Calculated properties

## gaseous GeH2Br2, name: dibromogermane
ωB97M-V//ωB97X-D3(BJ) results
Br 4p character of the added electron's orbital in the geometry-optimised anion: 38 %
Ge 4p character of the added electron's orbital in the geometry-optimised anion: 35 %
Ge 4s character of the added electron's orbital in the geometry-optimised anion: 18 %
H 1s character of the added electron's orbital in the geometry-optimised anion: 5 %
r<sub>rms</sub> of the extra electron's orbital in the relaxed anion: 2.3 angstrom

## reaction Mo((CH3)3CN)2Cl2* + Al(CH3)2* → Mo((CH3)3CN)2Cl* + Al(CH3)2Cl* on Mo(110)
optB88-vdW//rev-vdW-DF2 results
remark: the same calculation in rev-vdW-DF2 missed its lab check; a lower path, on which other bonds change too, may exist; the barrier may be far too high, as the path may not begin at the reactant's lowest pose; further bonds break past the saddle
activation barrier with respect to the separately adsorbed reactants: 0.65 eV

## alpha-aluminium oxide, substitutional germanium impurity at the aluminum site (Ge<sub>Al</sub>), charge 0, spin 1/2, about C3 symmetry, nucleus: Ge with 6 O at 1.97 to 2.12 Å, part of the defect and with the most spin
HSE06 results
remark: this charge is never the stable one; the isotropic part lacks core polarization
⁷³Ge A-tensor principal component with the smallest absolute value: -1635 MHz
principal HFCC A(⁷³Ge), intermediate in magnitude: -1635 MHz
largest-magnitude principal value of the ⁷³Ge hyperfine tensor: -1637 MHz

## clean Ge-terminated Si(001)-(2×1), reaction Al (adatom) + Ge (top layer) → Al (top layer) + Ge (adatom) (incorporation of an adatom), A = 2.36 nm² per surface cell
r2SCAN+rVV10 results
d<sub>avg</sub>(Al–host) for the bonds of top-layer Al: 2.43 angstrom